{"compound": "TiTaN₂", "space_group": "No. 141", "system": "interstitial H (Hᵢ) diffusion, no tunneling, in the fastest direction, within the (001) plane", "method": "r2SCAN + harmonic transition-state theory", "remark": "not checked against measurements; the real crystal is probably full of vacancies, unlike this ideal one; most of the impurity would be trapped at vacancies, so a measured diffusivity would be lower", "log10 of the diffusion coefficient in m²/s at 100 °C": -16.3, "log10 of the diffusion coefficient in m²/s at 400 °C": -12.0, "log10 of the diffusion coefficient in m²/s at 800 °C": -9.9, "Arrhenius activation energy Ea of diffusion at 400 °C [eV]": 0.72, "log₁₀ of the diffusivity prefactor in m²/s at 400 °C": -6.6}